When the reaction TiI4* + Si* → TiI3* + SiI* on Si-terminated TiSi(210) (axes b < c < a) is calculated with r2SCAN+rVV10//rev-vdW-DF2 (remark: this method puts whole depositions too far uphill), the reaction energy with each species adsorbed separately is 0.02 eV.
We ran ωB97M-V//r2SCAN+rVV10 on acetic acid adsorbed on amorphous HfO2 with 6.7 F per nm² (coverage 0.84 per nm², reacted: split into C2H3O2 (on Hf) and H (on O), 1 O-H bond opened) (remark: not checked against measurements; one small patch, and a learned potential made the glass; the surface is metastable, as it has a lower form; other products may be lower) and found that its E$_{ads}$ for reactive adsorption from the gas phase (negative if exothermic) is -1.78 eV.